Q: What does rev-vdW-DF2 give for tetragonal Ti2MoAl (110) (No. 123) (11.4 Å thick)?
A: The work function is 4.70 eV.

Task: estimate the r2SCAN result for the (100) surface of BaMg2AgGa (I4mm) (7.0 Å film).
Answer: work function 3.03 eV

Task: estimate the r2SCAN result for monoclinic Zr3Zn4In2 (010) (No. 12) (8.8 Å thick).
Answer: work function 4.39 eV

Q: What does r2SCAN give for tetragonal LiPdH (110) (No. 123) (21.4 Å thick)?
A: The work function is 3.32 eV.

Task: estimate the HSE06 result for anti-ThCr2Si2-type Gd2BiO2 (100) (7.7 Å thick) (remark: doubtful).
Answer: work function 3.12 eV

Task: estimate the r²SCAN+D3(BJ) result for a sheet of NbF4 (I4/mmm) (2 layers).
Answer: work function 5.22 eV

Task: estimate the vdW-DF3-opt1 result for cubic SrTl3 (111) (No. 221) (16.9 Å thick) (remark: doubtful: the cells may differ in a second way, such as a distortion that only some of them made, so their differences needn't come from the stated change).
Answer: work function 3.36 eV

Task: estimate the PBEsol result for tetragonal Rh4Ni5 (100) (No. 139) (15.5 Å thick).
Answer: work function 4.52 eV

Task: estimate the PBEsol result for cubic ScAuZnIn (110) (No. 216) (4.7 Å thick).
Answer: work function 4.22 eV

Q: What does r²SCAN+rVV10 give for tetragonal Mg3ScNi4 (110) (No. 123) (10.9 Å thick)?
A: The work function is 4.13 eV.

Task: estimate the PBEsol result for tetragonal Zr4AgZn (110) (No. 123) (9.2 Å thick).
Answer: work function 4.09 eV

Task: estimate the rVV10 result for a sheet of Lu2PbCl2 (R-3m) (3 layers).
Answer: work function 3.51 eV

Q: What does BEEF-vdW give for a (10-10) film of Zr2CoGa3 (thickness ≈ 9 Å, indices referred to the ordered cell, Sn substituted for the outermost Ga)?
A: The work function is 3.97 eV.

Task: estimate the PBEsol result for the (10-10) surface of La2Pd6Al (P-3m1) (9.9 Å film).
Answer: work function 3.37 eV

Task: estimate the PBEsol result for tetragonal CaPb (101) (No. 123) (11.2 Å thick).
Answer: work function 3.47 eV

Q: What does optB88-vdW give for tetragonal SrRhGa (100) (No. 129) (17.4 Å thick) (remark: doubtful)?
A: The work function is 2.57 eV.

Q: What does r2SCAN give for tetragonal Zr4CoPd (101) (No. 124) (4.1 Å thick)?
A: The work function is 3.53 eV.

Q: What does WC give for the (10-10) surface of NiGe (P6/mmm) (14.3 Å film)?
A: The work function is 4.45 eV.

Task: estimate the vdW-DF3-opt2 result for monoclinic Ag4Zn (001) (No. 12) (9.0 Å thick).
Answer: work function 4.43 eV

Task: estimate the PBEsol result for orthorhombic MnCo (100) (No. 51) (7.8 Å thick).
Answer: work function 5.35 eV

Q: What does r2SCAN give for tetragonal Al2GeSe (110) (No. 122) (6.1 Å thick)?
A: The work function is 5.04 eV.

Task: estimate the SG4 result for a (110) film of Sr4Mg3 (≈9 Å thick, Mg → Zn substitution at the outermost Mg sites).
Answer: work function 2.49 eV

Task: estimate the PBEsol result for the (10-10) surface of Mn2Ge (P63/mmc) (10.7 Å film).
Answer: work function 4.31 eV

Task: estimate the PBEsol result for the (001) facet of orthorhombic mercury sulfide (HgS) (No. 59) (12.4 Å thick).
Answer: work function 5.14 eV